DFT results

At the ωB97X-D3(BJ) level, the reactant complex of the gas-phase oxidative addition Ru(C2H5)Cp(CO) + NH3 → RuH(C2H5)(NH2)Cp(CO) (singlet) shows a r(N–H) of the scissile bond of 1.02 Å, a N-H Mayer bond order (bond broken by the reaction) of 0.96, a Ru–N distance (bond formed in the reaction) of 2.15 Å, a Mayer bond index of the Ru-N bond that the reaction creates of 0.44, a Ru–H distance (bond formed in the reaction) of 2.66 Å and a Mayer bond index of the Ru-H bond that the reaction creates of 0.02.